Calculated properties

[PBEsol] BaIr₂BAs(1 0 0) slab (space group I4mm), 9.9 Å film: E_surf = 1.4 J m-2
[LDA] In₂Ga₂S₃Se, two-dimensional (2D) nanosheet: effective mass of electrons = 0.19 m₀
[r2SCAN] Cd₂SnGeAs₄(1 0 0) slab (space group I-4), 6.0 Å film: CBM depth below vacuum = 3.8 eV
[r2SCAN] Sb₆Te₃Se (space group Pm): formation enthalpy = -0.1 eV atom⁻¹